Calculated properties

With r2SCAN+rVV10, we obtain for BaPbHgO2I2 [Cm, monoclinic] a mean atoms-in-molecules (AIM) basin volume for Ba of 25.6 Å³, a mean atoms-in-molecules (AIM) basin volume for Pb of 25.4 Å³, a mean atoms-in-molecules (AIM) basin volume for Hg of 23.0 Å³, a mean atoms-in-molecules (AIM) basin volume for O of 14.8 Å³ and a mean atoms-in-molecules (AIM) basin volume for I of 43.4 Å³.
With r2SCAN meta-GGA, we obtain for PdAuGa3 [Immm, orthorhombic] a mean atoms-in-molecules (AIM) basin volume for Pd of 18.5 Å³, a mean atoms-in-molecules (AIM) basin volume for Au of 22.3 Å³ and a mean atoms-in-molecules (AIM) basin volume for Ga of 14.7 Å³.
With r2SCAN meta-GGA, we obtain for SrMg2ZnIn4 [R-3m, rhombohedral] a mean atoms-in-molecules (AIM) basin volume for Sr of 21.9 Å³, a mean atoms-in-molecules (AIM) basin volume for Mg of 9.4 Å³, a mean atoms-in-molecules (AIM) basin volume for Zn of 18.9 Å³ and a mean atoms-in-molecules (AIM) basin volume for In of 36.2 Å³.
Calculations on Cu2Ga2Al [Pmmn] with r2SCAN meta-GGA yield a mean atoms-in-molecules (AIM) basin volume for Cu of 16.0 Å³, a mean atoms-in-molecules (AIM) basin volume for Ga of 16.2 Å³ and a mean atoms-in-molecules (AIM) basin volume for Al of 8.9 Å³.